compound  case  functional  remark  binding energy of the Mo 3d5/2 photoemission line (zero at the Fermi level, calibrated using one measured line) [eV]  Mo 3d5/2 BE shift from the substrate signal [eV]
bare Mo(110)  surface Mo atom (bonded to H and 10 Mo, and to Hf of the adsorbate; 0.1 Å above the adsorbate-free surface's top heavy atom) beside reacted HfCp2Me2 (split into C11H13Hf (on Mo) and CH3 (on Mo)), coverage 0.89 per nm²  RPBE ΔSCF on r²SCAN+rVV10 geometries  its lab check passed, but had no case like this; other products may be lower  227.80  -0.10